According to r2SCAN+rVV10, HfOS (P213) has an average volume per atom of 15.1 Å3/atom.

According to at 0 K, r2SCAN, LiZnVO4 (R3) has a max. clamped EO coefficient r_ij of 0.35 pm/V, a clamped n³r along the optimal direction of 2.2 pm/V and a highest ratio of constant-strain n³r to relative permittivity along the field of 0.30 pm/V.

At the DFT-r2SCAN level, AcNi4Ge (P-6m2, No. 187) shows a r2SCAN square-wire resistivity ρ (w = 8 nm, T = 300 K) of 22.5 uOhm cm.

According to DFT-r2SCAN, Mo2TcB2 (P4/mbm, No. 127) has a mass density of 9.32 g/cm^3, a formation energy ΔE_cp relative to the most competing phases of 44 meV per atom, an E_coh per atom of 6.37 eV atom⁻¹ and a density of states at the Fermi energy of 0.67 per eV per atom.

At the r2SCAN+rVV10 level, NaAlI4 (I-4, No. 82) shows a calculated minimum direct energy gap of 4.32 eV.

At the DFT-r2SCAN level, LiScHf2N4 (I-4m2) shows a net magnetic moment μ of 0.00 μ_B/atom.

According to DFT-r2SCAN, ScTeI (Pmmn, No. 59) has a maximum eigenvalue of the hole effective-mass tensor of 10.07 m0, a splitting between the top two valence bands at the VBM of 0.30 eV, a minimum energy separation to the next conduction band for states near the CBM of 0.00 eV, a closest approach in energy of the top valence band to the next lower band around the VBM of 0.23 eV and an average in-plane hole effective mass (r2SCAN) of 0.27 m0.

At the DFT-r2SCAN level, Pt4Ge3As2Se3 (R3, No. 146) shows an average volume per atom of 18.4 Å3/atom.